Simulation summary

Formula & System & Method & Remark & Core-level F 1s binding energy (from the vacuum level of the adsorbate-free surface, calibrated to one measured line) [eV] \\
\hline
(0001)-oriented α-Al$_2$O$_3$ with its surface hydroxylated to 15.3 bridging OH per nm² & F atom (bonded to Mo; accepting an H bond from O; one of 5 alike) of intact adsorbed MoF6, coverage = 0.73/nm2 & HSE06 ΔSCF on r²SCAN+rVV10 geometries & its lab check passed, but had no case like this; a bond of the surface opens; less sure, as electrons probably drifted into a level that the hole pulls down & 688.93 \\